At the r2SCAN+U+rVV10 level, CoMoOF5 [P1] shows a calculated density of 4.36 g/cm3 and an energy relative to competing phases of -23 meV atom⁻¹.